pristine copper (111) substrate, surface Cu atom (bonded to 9 Cu, and to O of the adsorbate; 0.1 Å above the adsorbate-free surface's top heavy atom) beside intact adsorbed BuPO3H2, surface concentration Γ = 0.67 nm⁻²
functional: r2SCAN+rVV10
shortest Cu-Cu bond distance: 2.54 Å
longest Cu–Cu bond: 2.57 Å
Cu–O bond length to the adsorbate: 2.02 Å